{"compound": "a-In-Ga-O (cation ratio In:Ga = 3:1)", "system": "O atom (bonded to 2 In and 1 Ga; 2.72 Å from the defect) at interstitial H (charge +1; as a hydroxyl; nearest metals Ga at 2.4 Å, In at 2.6 Å, In at 2.7 Å, In at 3.4 Å and In at 3.6 Å)", "method": "HSE06 on r2SCAN geometries", "remark": "such values missed their lab check; a learned potential made the glass", "C_Q(¹⁷O) [MHz]": 4.54}
{"compound": "a-Ga-Zn-O (cation ratio Ga:Zn = 1:1)", "system": "O atom (bonded to 4 Zn; 3.13 Å from the defect) at an O vacancy (charge +2; the missing O was bonded to 2 Ga and 2 Zn; nearest metals Ga at 1.9 Å, Zn at 2.2 Å, Zn at 2.3 Å, Ga at 3.3 Å and Zn at 3.6 Å)", "method": "LAK on r2SCAN geometries", "remark": "such values missed their lab check; a learned potential made the glass; includes a lasting rearrangement of the glass", "C_Q(¹⁷O) [MHz]": -1.27}
{"compound": "Si₂N₂O", "system": "O knock-on, sinoite structure, axes c < b < a, bonded to 2 Si, 200-atom cell at 0 K, kicked along [-0.18 0.26 1], 61° from pointing at a bonded neighbour, on a line that passes 1.3 Å from the N atom 2.5 Å ahead", "method": "r2SCAN molecular dynamics", "remark": "this method missed its lab check in oxides; from the kinematics of one head-on collision with a free atom", "minimum hydrogen ion kinetic energy to reach the recoil threshold for any stable defect [eV]": 80.7, "minimum helium ion kinetic energy to reach the recoil threshold for any stable defect [eV]": 28.1, "minimum boron ion kinetic energy to reach the recoil threshold for any stable defect [eV]": 18.7, "minimum fluorine ion kinetic energy to reach the recoil threshold for any stable defect [eV]": 18.1, "minimum argon ion kinetic energy to reach the recoil threshold for any stable defect [eV]": 22.0, "minimum arsenic ion kinetic energy to reach the recoil threshold for any stable defect [eV]": 31.0}
{"compound": "Ta", "space_group": "Im3̄m, #229", "system": "zinc diffusing interstitially", "method": "optB86b-vdW on r2SCAN geometries", "remark": "not checked against measurements; activation energies built on it missed their lab check", "activation energy for migration in three dimensions [eV]": 0.22}
{"compound": "splitting of chemisorbed HCl into chlorine and hydrogen adatoms on Mo(321) pre-covered by chlorine at 7.2 atoms/nm²", "system": "1.11 nm² cell", "method": "rev-vdW-DF2", "remark": "this method missed its lab check on clean surfaces' barriers; the saddle has no imaginary mode on a rigid slab; the saddle is mainly another motion than the bond's breaking; the top lies below the separated reactants or products", "ETS − EIS, with the adsorbed reactant as initial state [eV]": -0.01, "reverse reaction barrier with respect to separately adsorbed products [eV]": 2.05}
{"compound": "amorphous In-Zn oxide (In:Zn = 2:1)", "system": "O atom (neighbours In at 2.05 Å (which has 5 O), In at 2.13 Å (4 O), In at 2.19 Å (5 O); 3.24 Å from the defect) at an O vacancy (charge 0; the missing O was bonded to 3 In and 1 Zn; nearest metals In at 2.0 Å, In at 2.1 Å, In at 2.5 Å, Zn at 2.8 Å and In at 3.0 Å)", "method": "r²SCAN", "remark": "such values missed their lab check; a learned potential made the glass; it may ionize in a larger cell", "C_Q(¹⁷O) [MHz]": 4.23, "asymmetry parameter of the nuclear quadrupole interaction": 0.38}
{"compound": "aqueous-phase scission of the aluminum–nitrogen bond in Al(OH)₂(H₂O)-NH₂ (a molecular model for AlN) by HCl", "system": "3 further explicit waters, etchant at 1 mol/L, its parts already together, a path on which the metal first binds the new group", "method": "DLPNO-CCSD(T)/CBS//B3LYP-D4 plus ωB97M-V/SMD solvation", "remark": "this method missed its lab check; includes the metal's uptake of water; the metal may hold too few waters", "free energy of the pre-reaction complex with respect to the isolated reactants at 25 °C [kJ mol⁻¹]": -25.8, "relative Gibbs energy of TS1 (Al-Cl bond forming and H transfer, 25 °C, separated reactants taken as zero) [kJ mol⁻¹]": 6.1, "Gibbs energy with respect to the infinitely separated reactants of the intermediate with the bond intact and a new group other than water coordinated to the metal at 25 °C [kJ mol⁻¹]": -19.2, "Gibbs energy at 25 °C of the second transition state, where the aluminum–nitrogen bond breaks, referenced to infinitely separated reactants [kJ mol⁻¹]": 18.2, "ΔG(separated reactants → product complex) at 25 °C [kJ mol⁻¹]": -34.9}
{"compound": "rearranged form of amorphous HfO2 with F, then modified (O replaced by 2 F: 3.3 per nm²)", "system": "recoil ejection of HfF from the surface, kick along the outward normal to the group HfF as a whole, which has 1 Hf-O and 5 Hf-F bonds to the surface and whose Hf lies 2.21 Å below the highest atom, 1.19 nm² cell at 0 K", "method": "PBEsol on r2SCAN geometries", "remark": "not checked against measurements; a learned potential made the glass", "neutral HfF removal energy at frozen geometry [eV]": 20.93}
{"compound": "CH2CH2OH adsorbed on Ru(0001) precovered with 2.9 CH2CHCH2 per nm²", "system": "1.02 nm² cell", "method": "r2SCAN+rVV10//rev-vdW-DF2", "remark": "the same calculation in rev-vdW-DF2 missed its lab check on clean surfaces", "formation energy E_f with respect to gaseous CH₄, H₂O and H₂ [eV]": 1.47, "ΔE_ads relative to the clean surface (positive = weaker adsorption) [eV]": 0.30}
{"compound": "a-InGaZnO (In:Ga:Zn = 2:1:3)", "system": "O atom (bonded to 1 In, 1 Ga and 2 Zn; 2.76 Å from the defect) at an O vacancy holding one H (charge -1; as H on metal; the missing O was bonded to 2 In and 1 Ga; nearest metals Ga at 2.0 Å, In at 2.4 Å, In at 2.4 Å, Zn at 3.1 Å and Ga at 3.1 Å)", "method": "LAK on r2SCAN geometries", "remark": "such values missed their lab check; a learned potential made the glass; it may ionize in a larger cell; metals trap two of the electrons, and in HSE06 such forms are almost never as stable as charge +1; includes a lasting rearrangement of the glass; the sign means little, as η is near 1", "C_Q(¹⁷O) [MHz]": -3.66}
{"compound": "bixbyite In2O3", "space_group": "Ia-3", "system": "Ti on In's site next to a vacancy of In, on the In site with 6 O neighbours at a mean 2.18 Å and the In site with 6 O neighbours at a mean 2.19 Å, net spin 2 μB at charge +2 and 1 μB at charge +1", "method": "HSE", "remark": "the same atoms are lower as another defect; such values missed their lab check", "accepting-mode phonon energy ħΩ for charge state +2, along the +2/+1 configuration coordinate [meV]": 27, "Franck–Condon relaxation energy in charge state +1 after a vertical transition from charge state +2 [eV]": 1.09, "Huang–Rhys factor for lattice relaxation after the charge-state change +2 → +1, evaluated in charge state +1": 31, "accepting-mode phonon energy ħΩ for charge state +1, along the +2/+1 configuration coordinate [meV]": 31, "luminescence band width at 0 K for capture of an electron by the defect with charge +2 [eV]": 0.48}
{"compound": "(0001)-oriented β-Si₃N₄ with 6.0 NH₂ and 6.0 NH surface species per nm²", "system": "band of the symmetric C-H stretch of CH3 bonded to C (2 modes per cell) at the reacting site before the step N-Hf(NH2)(NEtMe)2* + NH3 → N-Hf(NH2)2(NEtMe)* + HNEtMe (earlier: Hf(NEtMe)4 binds at N-H and loses NEtMe as HNEtMe, then NH3 replaces the grafted group's NEtMe with NH2, releasing HNEtMe), 1.5 nm² cell", "method": "rev-vdW-DF2", "remark": "not checked against measurements", "IR intensity per cell from the dynamic dipole normal to the surface [km/mol]": 1.3}